First-principles data

Compound	Symmetry	Case	Theory	Remark	Result
titanium tin sulfide TiSn₂S₆	-	two-dimensional (2D) nanosheet	N12-SX	-	electron affinity 5.9 eV
Au₄In intermetallic	I4/m	(100)-oriented surface, 9.9 Å thick layer	r²SCAN+D3(BJ)	-	work function 4.7 eV
RbHS	P21/m	(010) surface, 5.0 Å film	r2SCAN meta-GGA	-	ionization energy 4.9 eV
strontium copper oxide SrCu₇O₁₂	Im3̄	neutral O vacancy, 40-atom supercell, referenced to the pure elements	DFT (PBEsol)	-	formation energy 0.9 eV
Ca₃Cu₂Al₇ intermetallic	C2/m	(100)-oriented surface, 4.5 Å thick layer	HSE06 hybrid DFT	doubtful: it includes the strain energy of another functional's geometry	surface energy 1.0 J/m²
ZrTi3Zn8	P3m1	neutral Ti vacancy (next to 1 Ti, 12 Zn and 3 Zr), 36-atom cell, from the pure elements	PET-OMat-S (machine-learned potential)	-	formation energy 1.9 eV
LaPdGe2Si	I4mm	(100) surface, 8.9 Å film	rev-vdW-DF2	doubtful: it includes the strain energy of another functional's geometry	surface energy 1.0 J/m²
potassium tantalum niobium oxide K₂TaNbO₆	Imm2	-	HSE06 hybrid DFT	doubtful	hole mass (harmonic mean over directions) 1.421 m_e
barium strontium nickel hydride Ba₃SrNi₂H₈	Amm2	-	PET-OMat-S (machine-learned potential)	-	bulk modulus 30 GPa
Zr₁₂Mn₂CuAu intermetallic	Cmmm	-	DFT (PBEsol)	-	density of states within about 0.4 eV of the Fermi level 1.035 states/eV per atom; energy of mixing from Zr6MnAu and Zr6MnCu in the Cmmm structure 3.791 meV/atom
InTe	R-3m	sheet, 2 layers	vdW-DF2	-	electron effective mass 0.11 electron masses
TiCoNiCu intermetallic	Pmmm	substitutional Fe impurity at the Cu site, site fraction 1/8	r2SCAN meta-GGA	-	density of states within about 0.4 eV of the Fermi level 0.352 states/eV per atom; spin polarisation near the Fermi level -48.34 %; net spin moment of the cell 2.197 μB; largest spin moment on one atom 2.353 μB
Ti2Ni	Fd-3m	In substituting for Ti (6-fold site), 1 in 16	SevenNet-l3i5 (machine-learned potential)	-	substitution energy 0.5 eV
TiRhCuAl intermetallic	F4̄3m	substitutional Zn impurity at the Al site, site fraction 1/8	rev-vdW-DF2	-	density of states within about 0.4 eV of the Fermi level 0.720 states/eV per atom
NiGeO₃(112̄0) slab	R3̄	4.9 Å thick layer	HSE06 hybrid DFT	-	largest spin moment on one atom 1.722 μB
Hf2TiVN4	R-3m	(11-20) surface, 7.7 Å film	DFT (PBEsol)	-	work function 3.4 eV